Calculated properties

| Compound | Space group | Case | Method | Result |
|---|---|---|---|---|
| tetragonal Al₄Nb₁₀Zn | P4₂/mnm | - | r2SCAN | crystal density 7.20 g/cm³; energy above the lowest-energy combination of other phases -18 meV/atom; cohesion energy 5.67 eV atom⁻¹; density of states at the Fermi level 0.66 per eV per atom |
| tetragonal SiW₂ | P4₂/mnm | dilute Cu impurity | r2SCAN | ΔH_sol(Cu) -1.34 eV; enthalpy of solution of Cu at saturation -1.34 eV; volume change per Cu solute atom 0.2 Å³; heat of solution at saturation minus that from the element 0.00 eV |
| cubic H₂OZn | P2₁3 | - | r²SCAN, harmonic | r2SCAN wavenumber of the lowest Γ-point optical phonon (negative when imaginary) 81 cm-1; frequency of the top phonon branch at Γ at the r2SCAN level, ignoring LO-TO splitting 3633 cm-1; r2SCAN minimum phonon frequency ω_min over cell-doubling modes (< 0 if imaginary) 52 cm-1; wavenumber of the largest imaginary mode at the r²SCAN level (written as negative, 0 if absent) 0 cm-1; r²SCAN maximum phonon frequency ω_max 3635 cm-1; mean vibrational frequency from the r²SCAN functional 803 cm-1 |
| orthorhombic IrLaNd₂ | Pnma | - | r2SCAN | crystal density 8.40 g/cm³; energy above the lowest-energy combination of other phases -4 meV/atom; density of states at the Fermi level 0.97 per eV per atom |